Calculated properties

crystal & symmetry & case & functional & result \\
\hline
Ge$_{2}$NbSi$_{2}$Ti$_{3}$ & Pmmm, No. 47 & Al-for-Ge substitution (AlGe), x_Al = 12.5% & r2SCAN meta-GGA & density of states within about 0.4 eV of the Fermi level 0.556 states/eV per atom \\
GaIn$_{2}$P$_{3}$ & P3m1, No. 156 & - & HSE06@PBE & calculated band gap 1.3 eV \\
CoCu$_{2}$(100) & I4/mmm, No. 139 & 3.7 Å thick film & DFT (PBEsol) & surface energy 2.1 J/m2 \\
BiSbTe$_{3}$ & R3m, No. 160 & sheet, 2-layer-thick film & HSE06@PBE & calculated smallest direct gap 0.723 eV \\
Zr3CN2 & Immm & (001) surface, 9.8 Å film & DFT (PBEsol) & surface energy 2.7 J/m2 \\
HfO$_{8}$TiZr$_{2}$ & I-42m, No. 121 & - & DFT (PBEsol) & static dielectric constant 38 \\
molybdenum sulfide selenide (MoSeS) & P-3m1, No. 164 & sheet, 2-layer-thick film & PW91 & ionization potential 5.7 eV \\
ZrN & P63/mmc & neutral O interstitial, 36-atom cell & r2SCAN meta-GGA & density of states within about 0.4 eV of the Fermi level 0.241 states/eV per atom \\